Calculated properties

bare α-quartz SiO2(0001), closed by siloxane bridges, band of the antisymmetric N-C stretch of CH3 bonded to N (mixed with the rock of CH3 bonded to N; one mode per cell) at the reacting site after the step SiMe3(NMe2) → SiMe3* + NMe2*, cell area 1.4 nm² by r2SCAN+rVV10 (remark: not checked against measurements; the product may have lower forms) -> IIR per cell (E ⊥ surface) 0.0 km/mol